Calculated properties

Rb3ScCl6 (space group R-3) was studied in r²SCAN (remark: doubtful), where its average electron effective mass equals 5.47 m_e.
InGa₃Al₄As₈ (space group R3m, no. 160) was studied in r²SCAN, where its average electron effective mass equals 0.09 m_e.
scandium orthoniobate (ScNbO₄) (space group Pnc2, no. 30) was studied in r²SCAN (remark: doubtful), where its average electron effective mass equals 2.67 m_e.
ZnCd₄Se₅ (space group R3m, no. 160) was studied in GGA-PBEsol, where its average electron effective mass equals 0.05 m_e.
Within vdW-DF, KNaAu2Te2 (space group Amm2) is found to have an average electron effective mass of 0.61 m_e.
NaCuS (space group P4/nmm, no. 129) was studied in r²SCAN, where its average electron effective mass equals 0.19 m_e.
La₄Ti₄SiGeO₁₈ (space group Cm, no. 8) was studied in r²SCAN (remark: doubtful), where its average electron effective mass equals 2.34 m_e.
Within HSE, CaCu₂GeS₄ (space group I222, no. 23) is found to have an average electron effective mass of 0.27 m_e.
KInO₂ (space group P6₃/mmc, no. 194) was studied in r2SCAN+D3(BJ)-ATM, where its average electron effective mass equals 0.33 m_e.
MgScIrGe (space group F-43m, no. 216) was studied in GGA-PBEsol (remark: doubtful), where its average electron effective mass equals 0.24 m_e.
Within r²SCAN, LiAg₃TiSe₂S₂ (space group Cmm2, no. 35) (remark: doubtful) is found to have an average electron effective mass of 1.78 m_e.
Within r²SCAN, BeCN2 (space group I-4m2) is found to have an average electron effective mass of 0.74 m_e.
Within HSE, Sn₂Ge₃SeTe₄ (space group Imm2, no. 44) (remark: doubtful: the gap is so narrow that the bands may be inverted) is found to have an average electron effective mass of 0.17 m_e.
Within r2SCAN-L, CsRb₃Se₂ (space group P-4m2, no. 115) is found to have an average electron effective mass of 0.34 m_e.
In₅NP₃As (space group Imm2, no. 44) was studied in r²SCAN (remark: doubtful: the gap is so narrow that the bands may be inverted), where its average electron effective mass equals 0.03 m_e.
AgZn2AlO4 (space group I-42m) was studied in r²SCAN, where its average electron effective mass equals 0.27 m_e.
Within MS2, TaRuAs (space group F-43m, no. 216) (remark: doubtful) is found to have an average electron effective mass of 0.30 m_e.
CaB2SiS6 (space group P1) was studied in vdW-DF3-opt1, where its average electron effective mass equals 0.46 m_e.
Within HISS, MgCd₂Be₂Te₅ (space group I-4m2, no. 119) is found to have an average electron effective mass of 0.23 m_e.
AgScS2 (space group I-42d) was studied in GGA-PBEsol, where its average electron effective mass equals 0.84 m_e.
Sn₄TiS₄Se₆ (space group P3m1, no. 156) was studied in r2SCAN+D3(BJ) (remark: doubtful), where its average electron effective mass equals 0.38 m_e.
RaGa2H6 (space group R3m) was studied in r2SCAN+SOC (remark: doubtful), where its average electron effective mass equals 0.48 m_e.
Within r²SCAN, MgLi4P2 (space group P42/mnm) is found to have an average electron effective mass of 0.36 m_e.
potassium azide (KN₃) (space group R-3m, no. 166) was studied in GGA-PBEsol, where its average electron effective mass equals 1.09 m_e.